Computed values

CCSD(T)//ωB97X-D3(BJ) run on Cl⁻ production by DEA to gas-phase NbCl5(OH2) with NbCl4(OH2) as the neutral fragment (remark: not checked against measurements) finished: thermodynamic energy threshold E_thr at 0 K = -0.64 eV
ωB97M-V//ωB97X-D3(BJ) run on the gas-phase dissociative electron attachment e⁻ + Ti(OMe)3(OSiMe3) → Ti(OMe)3⁻ + OSiMe3 (remark: not checked against measurements) finished: thermodynamic energy threshold E_thr at 0 K = 4.61 eV
ωB97M-V//ωB97X-D3(BJ) run on gas-phase dissociative ionization e⁻ + Mo(NCMe)2 → Mo(NCMe) + MeCN⁺ + 2 e⁻, NCMe: acetonitrile (remark: not checked against measurements; unsure, as CCSD(T) disagrees) finished: thermodynamic energy threshold E_thr at 0 K = 13.57 eV
CCSD(T)//ωB97X-D3(BJ) run on gas-phase dissociative electron attachment e⁻ + TiCp(NH2)2 → TiCp(NH2) + NH2⁻ (remark: not checked against measurements) finished: thermodynamic energy threshold E_thr at 0 K = 3.30 eV
B2GP-PLYP-D3(BJ)//ωB97X-D3(BJ) run on gas-phase dissociative electron attachment e⁻ + PdCl2(tmeda) → PdCl2⁻ + tmeda, tmeda: tetramethylethylenediamine (remark: not checked against measurements) finished: thermodynamic energy threshold E_thr at 0 K = -0.60 eV
PBE0-D3(BJ)//ωB97X-D3(BJ) run on gas-phase ion-pair formation e⁻ + ZrCl2(NMe2)2 → ZrCl2(NMe2)⁻ + NMe2⁺ (rearranged) + e⁻ (remark: not checked against measurements) finished: thermodynamic energy threshold E_thr at 0 K = 8.90 eV
PBE0-D3(BJ)//ωB97X-D3(BJ) run on the gas-phase dissociative ionization e⁻ + MnCp(CO)(SMe2) → Mn(CO)(SMe2)⁺ + Cp + 2 e⁻ (remark: not checked against measurements) finished: thermodynamic energy threshold E_thr at 0 K = 8.75 eV
CCSD(T)//ωB97X-D3(BJ) run on gas-phase dissociative electron attachment e⁻ + V(iPr)Cl3 → V(iPr)Cl2⁻ (rearranged) + Cl (remark: not checked against measurements; a large triples correction) finished: thermodynamic energy threshold E_thr at 0 K = 1.66 eV
r2SCAN-D4//ωB97X-D3(BJ) run on gas-phase dissociative electron attachment e⁻ + Y(NMe2)3 → Y(NMe2)2⁻ + NMe2 (remark: not checked against measurements) finished: thermodynamic energy threshold E_thr at 0 K = 2.69 eV
B2GP-PLYP-D3(BJ)//ωB97X-D3(BJ) run on gas-phase dissociative electron attachment e⁻ + Zr(OMe)4(SMe2) → Zr(OMe)4⁻ + Me2S (remark: not checked against measurements) finished: thermodynamic energy threshold E_thr at 0 K = 1.07 eV
PBE0-D3(BJ)//ωB97X-D3(BJ) run on gas-phase dissociative ionization e⁻ + IrCp(CO)(thf) → IrCp(thf)⁺ + CO + 2 e⁻, thf: tetrahydrofuran (remark: not checked against measurements) finished: thermodynamic energy threshold E_thr at 0 K = 8.29 eV
PBE0-D3(BJ)//ωB97X-D3(BJ) run on the gas-phase dissociative electron attachment e⁻ + LaH(tBu)2 → LaH(tBu) + tBu⁻ (remark: not checked against measurements) finished: thermodynamic energy threshold E_thr at 0 K = 2.55 eV
CCSD(T)//ωB97X-D3(BJ) run on gas-phase dissociative ionization e⁻ + SnCl2(NMe3) → SnCl(NMe3)⁺ + Cl + 2 e⁻ (remark: not checked against measurements) finished: thermodynamic energy threshold E_thr at 0 K = 10.07 eV
PBE0-D3(BJ)//ωB97X-D3(BJ) run on gas-phase dissociative ionization e⁻ + CrO2(OiPr)2 → CrO2(OiPr) + OiPr⁺ (rearranged) + 2 e⁻ (remark: not checked against measurements; the double hybrid and the other functionals disagree) finished: thermodynamic energy threshold E_thr at 0 K = 8.64 eV
B2GP-PLYP-D3(BJ)//ωB97X-D3(BJ) run on gas-phase dissociative electron attachment e⁻ + Hf(CF3)(NMe2)3 → Hf(CF3)(NMe2)2⁻ + NMe2 (remark: not checked against measurements) finished: thermodynamic energy threshold E_thr at 0 K = 3.96 eV
ωB97M-V//ωB97X-D3(BJ) run on gas-phase dissociative ionization e⁻ + Co(NH2)(iPr-amd) → Co(iPr-amd) + NH2⁺ + 2 e⁻, iPr-amd: N,N'-diisopropylacetamidinato (remark: not checked against measurements) finished: thermodynamic energy threshold E_thr at 0 K = 14.76 eV
B2GP-PLYP-D3(BJ)//ωB97X-D3(BJ) run on gas-phase dissociative ionization e⁻ + Cr(CO)5(SMe2) → Cr(CO)4(SMe2)⁺ + CO + 2 e⁻ (remark: not checked against measurements; the double hybrid and the other functionals disagree; a ground state's spin is unsure) finished: thermodynamic energy threshold E_thr at 0 K = 9.82 eV
ωB97M-V//ωB97X-D3(BJ) run on polar dissociation of an isolated Cr(CO)4(NH3) molecule to Cr(CO)4⁻ and NH3⁺ by electron impact (remark: not checked against measurements) finished: thermodynamic energy threshold E_thr at 0 K = 9.89 eV
B2GP-PLYP-D3(BJ)//ωB97X-D3(BJ) run on gas-phase dissociative electron attachment e⁻ + YH(tBu)2 → Y(tBu)2⁻ (rearranged) + H (remark: not checked against measurements) finished: thermodynamic energy threshold E_thr at 0 K = 2.16 eV
PBE0-D3(BJ)//ωB97X-D3(BJ) run on gas-phase ion-pair formation e⁻ + InMe(NMe2) → InMe⁻ + NMe2⁺ (rearranged) + e⁻ (remark: not checked against measurements) finished: thermodynamic energy threshold E_thr at 0 K = 6.69 eV
r2SCAN-D4//ωB97X-D3(BJ) run on gas-phase ion-pair formation e⁻ + Ti(vinyl)(NMe2)3 → Ti(NMe2)3⁺ + C2H3⁻ + e⁻ (remark: not checked against measurements) finished: thermodynamic energy threshold E_thr at 0 K = 8.04 eV
CCSD(T)//ωB97X-D3(BJ) run on gas-phase dissociative ionization e⁻ + Ta(NEt)Br3 → Ta(NEt)Br2⁺ + Br + 2 e⁻ (remark: not checked against measurements) finished: thermodynamic energy threshold E_thr at 0 K = 11.84 eV
B2GP-PLYP-D3(BJ)//ωB97X-D3(BJ) run on the gas-phase ion-pair formation e⁻ + Cr(CO)5(PF3) → Cr(CO)4(PF3)⁻ + CO⁺ + e⁻ (remark: not checked against measurements; spin-contaminated) finished: thermodynamic energy threshold E_thr at 0 K = 13.79 eV
r2SCAN-D4//ωB97X-D3(BJ) run on gas-phase dissociative electron attachment e⁻ + SeH(hmds) → Se(hmds)⁻ + H, hmds: bis(trimethylsilyl)amido (remark: not checked against measurements) finished: thermodynamic energy threshold E_thr at 0 K = 0.87 eV
B2GP-PLYP-D3(BJ)//ωB97X-D3(BJ) run on gas-phase dissociative ionization e⁻ + Cu(acac)(NMe3) → Cu(NMe3)⁺ + acac + 2 e⁻, acac: acetylacetonato (remark: not checked against measurements) finished: thermodynamic energy threshold E_thr at 0 K = 9.78 eV
PBE0-D3(BJ)//ωB97X-D3(BJ) run on gas-phase dissociative ionization e⁻ + W(NtBu)(NMe2)2 → W(NtBu)(NMe2) + NMe2⁺ (rearranged) + 2 e⁻ (remark: not checked against measurements; a ground state's spin is unsure) finished: thermodynamic energy threshold E_thr at 0 K = 9.75 eV
r2SCAN-D4//ωB97X-D3(BJ) run on the gas-phase dissociative ionization e⁻ + VH(OEt)3 → VH(OEt)2 + OEt⁺ (rearranged) + 2 e⁻ (remark: not checked against measurements) finished: thermodynamic energy threshold E_thr at 0 K = 9.95 eV
CCSD(T)//ωB97X-D3(BJ) run on gas-phase dissociative ionization e⁻ + Ge(allyl)2 → Ge(allyl)⁺ + allyl + 2 e⁻ (remark: not checked against measurements) finished: thermodynamic energy threshold E_thr at 0 K = 8.78 eV
B2GP-PLYP-D3(BJ)//ωB97X-D3(BJ) run on gas-phase dissociative electron attachment e⁻ + CrCp(CO)(NO) → CrCp(CO) + NO⁻ (remark: not checked against measurements) finished: thermodynamic energy threshold E_thr at 0 K = 1.37 eV
r2SCAN-D4//ωB97X-D3(BJ) run on gas-phase dissociative ionization e⁻ + ZrCl3(dmae) → ZrCl3⁺ + dmae + 2 e⁻, dmae: 2-dimethylaminoethoxo (remark: not checked against measurements) finished: thermodynamic energy threshold E_thr at 0 K = 12.98 eV
ωB97M-V//ωB97X-D3(BJ) run on the gas-phase ion-pair formation e⁻ + Nb(SiMe3)F4 → Nb(SiMe3)F3⁺ (rearranged) + F⁻ + e⁻ (remark: not checked against measurements; a ground state's spin is unsure) finished: thermodynamic energy threshold E_thr at 0 K = 8.91 eV
B2GP-PLYP-D3(BJ)//ωB97X-D3(BJ) run on the gas-phase dissociative ionization e⁻ + RhCp(vtms)(CO) → RhCp(vtms)⁺ + CO + 2 e⁻, vtms: vinyltrimethylsilane (remark: not checked against measurements) finished: thermodynamic energy threshold E_thr at 0 K = 8.30 eV